* SiI3OCH(CH3)2 adsorbed on Si/Ti-terminated Ti5Si3(0001): rev-vdW-DF2 (remark: the program warned about an electronic state; an adsorbate has partly split) r(C–O) within the adsorbate 1.50 Å, r(O–Si) within the adsorbate 1.76 Å, d_max(Si-I) within the adsorbate 3.12 Å